Q: What does PBEsol ΔSCF on r2SCAN+rVV10 geometries give for an S atom (in HHfI2S; bonded to H and Hf; accepting an H bond from O) of the adsorbed product of the step O-HfI3* + H2S → O-HfI2(SH)* + HI (earlier: HfI4 binds at O-H and loses I as HI) on α-cristobalite SiO2(101) with 4.9 single silanols per nm² (coverage 0.61 per nm²) (remark: its lab check passed, but had no case like this; the product may have lower forms)?
A: The BE(S 2p3/2) relative to E_vac of the surface prior to adsorption (single-line experimental calibration) is 167.92 eV.

Task: estimate the PBEsol ΔSCF on r2SCAN+rVV10 geometries result for an S atom (bonded to 2 H, and to Co of the surface) of intact adsorbed H2S on CoSi2(111) (bare, Si-Co-Si termination) (coverage 0.91 per nm²) (remark: its lab check passed, but had no case like this; at best metastable, as a reacted form is lower).
Answer: sulfur 2p3/2 electron binding energy below the Fermi level after calibration against a single experimental peak 163.85 eV

Q: What does PBEsol ΔSCF on r2SCAN+rVV10 geometries give for an S atom (in F4S, which has no bond to the surface; bonded to 4 F) of reacted SF6 (split into F4S (with no bond to the surface) and 2 × F (on Si)) on Si(100)-(2×1), with one OH and one H on each dimer, and every OH on the same side of the row (coverage 0.85 per nm²) (remark: its lab check passed, but had no case like this; other products may be lower; less sure, as electrons probably drifted into a level that the hole pulls down; a charge-transfer final state, so the main line may lie higher)?
A: The BE(S 2p3/2) relative to E_vac of the surface prior to adsorption (single-line experimental calibration) is 173.32 eV.

Q: What does HSE06 ΔSCF on r2SCAN+rVV10 geometries give for a surface S atom (bonded to Zn, and to Mo of the adsorbate; accepting 2 H bonds from S; 0.2 Å below the adsorbate-free surface's top heavy atom) beside the adsorbed product of the step S-H* + MoO2Cl2 → S-MoO2Cl* + HCl on zinc-blende ZnS(110), with one H2S for each top Zn, a third of them split into SH and H (coverage 0.82 per nm²) (remark: its lab check passed, but had no case like this; the surface is metastable, as it has a lower form; the product may have lower forms)?
A: The BE(S 2p3/2) relative to E_vac of the surface prior to adsorption (single-line experimental calibration) is 166.68 eV and the XPS chemical shift of S 2p3/2 from the substrate component is 0.32 eV.

Task: estimate the PBEsol ΔSCF on r2SCAN+rVV10 geometries result for an S atom (in OS; bonded to O, and to 2 Cu of the surface) of reacted SOCl2 (split into OS (on Cu) and 2 × Cl (on Cu)) on clean Cu(111) (coverage 1.14 per nm²) (remark: other products may be lower).
Answer: sulfur 2p3/2 electron binding energy below the Fermi level after calibration against a single experimental peak 162.39 eV

Q: What does r2SCAN ΔSCF on r2SCAN+rVV10 geometries give for an S atom (bonded to 2 C, and to Ru and Al of the surface) of intact adsorbed thiophene on bare RuAl(110) (coverage 1.00 per nm²) (remark: its lab check passed, but had no case like this; at best metastable, as a reacted form is lower)?
A: The sulfur 2p3/2 electron binding energy below the Fermi level after calibration against a single experimental peak is 163.10 eV.

Q: What does RPBE ΔSCF on r2SCAN+rVV10 geometries give for an S atom (in C6H5S; bonded to C, and to 3 Mo of the surface) of reacted PhSH (split into C6H5S (on Mo) and H (on Mo)) on clean Mo(110) (coverage 0.89 per nm²) (remark: its lab check passed, but had no case like this; other products may be lower)?
A: The sulfur 2p3/2 electron binding energy below the Fermi level after calibration against a single experimental peak is 162.85 eV.

Task: estimate the RPBE ΔSCF on r2SCAN+rVV10 geometries result for an S atom (bonded to H and C, and to Ni of the surface) of intact adsorbed EtSH on bare NiSi (010) substrate (Pnma axes, b < a, c) (coverage 0.89 per nm²) (remark: its lab check passed, but had no case like this; the thin slab distorts; the surface is metastable, as it has a lower form; at best metastable, as a reacted form is lower).
Answer: sulfur 2p3/2 electron binding energy below the Fermi level after calibration against a single experimental peak 163.73 eV

Task: estimate the PBEsol ΔSCF on r2SCAN+rVV10 geometries result for an S atom (bonded to C) of intact adsorbed COS on clean Ir(111) (coverage 0.98 per nm²) (remark: its lab check passed, but had no case like this; at best metastable, as a reacted form is lower).
Answer: sulfur 2p3/2 electron binding energy below the Fermi level after calibration against a single experimental peak 162.00 eV

Task: estimate the r2SCAN ΔSCF on r2SCAN+rVV10 geometries result for an S atom (in a molecule with no bond to the surface; bonded to 2 C) of intact adsorbed thiophene on amorphous Al2O3 with 7.2 OH per nm² (coverage 0.90 per nm²) (remark: its lab check passed, but had no case like this; one small patch, and a learned potential made the glass; the surface is metastable, as it has a lower form; a bond of the surface opens).
Answer: BE(S 2p3/2) relative to E_vac of the surface prior to adsorption (single-line experimental calibration) 169.14 eV